DFT results

[PBEsol] rubidium potassium magnesium fluoride (RbKMg₂F₆) (space group P4/mmm), (001)-plane biaxial strain: -2.4%, cell clamped out of plane: calculated lowest direct bandgap = 7.759 eV
[rSCAN] Bi3AsS3 (space group R3m): calculated lowest direct bandgap = 1.670 eV
[HSE06@PBE] ordered Hf₀.₅Zr₀.₅S₂ (space group Pmmn): calculated lowest direct bandgap = 1.814 eV
[LDA] Si₂CO₆ (space group C2), [010] axis strained by +2.4%, remaining dimensions unchanged: calculated lowest direct bandgap = 6.239 eV
[HSE06] scandium indium gallium oxide (Sc₂InGaO₆) (space group P3̄m1): calculated lowest direct bandgap = 3.759 eV
[GLLB-SC] BiAlO3 (space group R3m), -0.75% uniaxial strain along [11-20]: calculated lowest direct bandgap = 5.043 eV
[HSE06@PBE] ordered Sn₀.₅Si₀.₅O₂ (space group C2), biaxially strained by +1.2% in the (010) plane: calculated lowest direct bandgap = 4.087 eV
[r²SCAN] barium zirconium titanium oxide (Ba₂ZrTiO₆) (space group P4mm), P4mm symmetry prior to optimization: calculated lowest direct bandgap = 2.925 eV